Within r2SCAN, CsBrF$_6$ (R$\bar{3}$m) (+1.5% uniaxial strain along [0001]) is found to have an energy relative to the unstrained cell of -0.044 meV/atom and a uniaxial stress, positive in tension of 0.234 GPa. Cr$_6$IrRh (Pm$\bar{3}$) (-2% biaxial strain in the (001) plane) was studied in PET-OMat-S (machine-learned potential), where its energy relative to the unstrained cell equals 14.32 meV/atom and its mean in-plane stress, positive in tension equals -9.451 GPa. Sc$_2$FeGa$_4$Sn$_2$ (I4/mmm) (+1.5% biaxial strain in the (001) plane, other dimensions held) was studied in MACE-MPA-0 (machine-learned potential), where its energy relative to the unstrained cell equals 3.887 meV/atom and its mean in-plane stress, positive in tension equals 2.037 GPa. Hf3ZrS8 (R-3m) (+3.6% uniaxial strain along [1-100], other dimensions held) was studied in r2SCAN+D3(BJ) (remark: doubtful: two programs disagree under rev-vdW-DF2), where its energy relative to the unstrained cell equals 12.71 meV/atom. YbPt5 (Cm) (-2% biaxial strain in the (001) plane) was studied in PBEsol (remark: doubtful), where its energy relative to the unstrained cell equals 15.30 meV/atom. Within MEAM (force field), face-centered cubic Rh (+2% uniaxial strain along [110], other dimensions held) is found to have an energy relative to the unstrained cell of 8.056 meV/atom and a uniaxial stress, positive in tension of 9.110 GPa. In$_2$Al$_5$Sb$_6$As (R3m) (-4.5% biaxial strain in the (0001) plane, other dimensions held) was studied in r2SCAN-L, where its energy relative to the unstrained cell equals 53.58 meV/atom and its mean in-plane stress, positive in tension equals -6.909 GPa. Within HSE06, Pd$_8$Sn$_3$ (C2/m) (+4.5% uniaxial strain along [100], other dimensions held) is found to have an energy relative to the unstrained cell of 19.22 meV/atom and a uniaxial stress, positive in tension of 7.804 GPa. In2Ga3Al2P7 (R3m) (-1.5% uniaxial strain along [1-100]) was studied in MACE-MPA-0 (machine-learned potential), where its energy relative to the unstrained cell equals 1.643 meV/atom and its uniaxial stress, positive in tension equals -1.551 GPa. Within BLYP, PtF4 (I41md) (+0.75% uniaxial strain along [110]) is found to have an energy relative to the unstrained cell of -0.254 meV/atom and a uniaxial stress, positive in tension of -0.014 GPa. α-V$_2$O$_5$ (Pmmn) (+2.25% shear strain between [010] and [001]) was studied in PET-OMAD-S (machine-learned potential), where its energy relative to the unstrained cell equals 0.602 meV/atom and its shear stress equals 0.640 GPa. Within PET-OMAD-S (machine-learned potential), triclinic CuWO4 (P-1) (+3% uniaxial strain along [001]) is found to have an energy relative to the unstrained cell of 2.058 meV/atom and a uniaxial stress, positive in tension of 1.798 GPa. Ag$_2$GeSTe$_2$ (Cmc2$_1$) (+1.6% uniaxial strain along [100], other dimensions held) was studied in PET-OMAD-S+D3(BJ) (machine-learned potential), where its energy relative to the unstrained cell equals 1.011 meV/atom and its uniaxial stress, positive in tension equals 0.728 GPa. Within PET-MAD-S 1.6 (machine-learned potential), Cu2CoS3 (Pmmn) (-0.5% uniaxial strain along [001]) is found to have an energy relative to the unstrained cell of 0.091 meV/atom and a uniaxial stress, positive in tension of -0.226 GPa. Cs$_2$CoSeSF (Cm) (+1% uniaxial strain along [11-20]) was studied in PET-OMat-S+D3(BJ) (machine-learned potential), where its energy relative to the unstrained cell equals 0.371 meV/atom and its uniaxial stress, positive in tension equals 0.541 GPa. Within PET-MAD-S 1.6+D3(BJ) (machine-learned potential), RuO4 (C2/c) (+1% biaxial strain in the (001) plane) is found to have an energy relative to the unstrained cell of 0.240 meV/atom and a mean in-plane stress, positive in tension of 0.247 GPa.